DFT results

compound; symmetry; system; functional; remark; result
IrCo2Ni2Al5; P4mm; (110) surface, 4.1 Å film; optB86b-vdW+SOC; doubtful; N(E) within ~0.2 eV of E_F 0.914 states/eV per atom
Ta3Si5C8; Pm; Ga substituting for Si (site 4 of 5), 1 in 10; r²SCAN; -; substitution energy E_sub 0.2 eV